Calculated properties

compound & case & theory & remark & result \\
\hline
Ru(0001) at full monolayer H* coverage on fcc sites & bis(cyclopentadienyl)ruthenium adsorbed, cell footprint 1.01 nm² & r2SCAN+rVV10 & - & adsorption-induced change in cell dipole moment, positive with the positive end outward 0.29 e Å; adsorbate-induced work function shift -0.53 eV; ZPE correction to E_ads 0.01 eV; harmonic entropy change of adsorption, ΔS_ads(250 °C, 1 bar) -153 J/(mol K) \\
H/Si0.5Ge0.5(100)-(2×1) (two H per dimer, one on each atom) & reaction GeCl4 → GeCl3* + Cl* (opening one of the surface's Si-Ge bonds), 1.22 nm² supercell, gas pressure 10 Pa & transition-state theory on rev-vdW-DF2//r2SCAN+rVV10 & this method missed its lab check on sticking probabilities; a lower path may exist; an upper limit; one random arrangement of the alloy; other bonds change too; with estimated vibrations & log10 of the surface reaction rate constant relative to the adsorbed state, k in s⁻¹, T = 250 °C 0.6 \\